Simulation summary

r2SCAN on r2SCAN+rVV10 geometries gives the reaction Y-O + H2O → Y-OH + H-O of one molecule with one Y-O bond in vitreous Y2O3 (averaged over 3 representative bonds) (remark: the same calculation in r2SCAN+rVV10 missed its lab check on reaction energies; a learned potential made the glass; the search is unsure in glasses with a metal; many such bonds gave no path; at some sites the attacked bond doesn't fully break) an overall reaction energy from the free gas molecule and guest-free glass to the product (negative if downhill) of -0.59 eV. ωB97X-D3(BJ) gives gaseous SiEt2Cl⁺ (singlet, cation of: chlorodiethylsilicon) a distance from central Si to ligand C of 1.825 Å, a Si–Cl distance of 1.972 Å, an angle C-Si-C of 124 ° and a θ(C–Si–Cl) of 118 °.